First-principles data

PBE gives tetragonal CdMnTe2 (P4/mmm) (remark: not the ground state) a net magnetic moment of 1.20 μB per atom. rVV10 gives trigonal SnReS3Se (P3m1) (under 0.5 GPa pressure) a net magnetic moment of 0.15 μB per atom.